When the reaction CH2N(CH2)CHC* → CH2N(CH)CHC* + H* on Ni-terminated δ-Ni2Si(100) (axes b < a < c) is calculated with RPBE//rev-vdW-DF2 (remark: not checked against measurements), the surface reaction energy ΔE, each adsorbate in its own cell is 0.65 eV.
When the Zn_Li defect at the (11$\bar{2}$0) 180° domain wall in R3c LiNbO$_{3}$ (the Y wall, charge +1, defect at (0.25, 0.25, 0.25) of the non-polar parent's rhombohedral cell, one defect per 82 Å² of wall) is calculated with HSE06 on r2SCAN+rVV10 geometries (remark: not checked against measurements; uncorrected for its images' field, which can attract the wall), the activation energy for the domain wall to step through the defect (easier direction) is 0.218 eV, the E$_{a}$ for the wall step through the defect, harder direction is 0.242 eV, the overall DW propagation barrier across the defect site (easier direction) is 0.273 eV and the largest overall uphill energy for the domain wall to get past the defect, harder of the two directions is 0.274 eV.
We ran PBE0-D3(BJ) on r2SCAN+rVV10 geometries on one triplet O2 molecule in regular-density glassy SiO$_{2}$ (structure created by bond switching) (at one cell's lowest site, centred 3.07 Å from the nearest atom of the undisturbed glass, closest contact O to O 2.97 Å) (remark: not checked against measurements; the glass is a bond-switching model; the search can miss sites where the gas takes an electron or reacts) and found that its solution energy (relative to the free gas, negative if bound) is -0.20 eV.
We ran CCSD(T)//ωB97X-D3(BJ) on the gas-phase dissociation SnCl(OMe) → SnCl + OCH3 (remark: not checked against measurements) and found that its bond strength (BDE, 0 K) is 3.53 eV.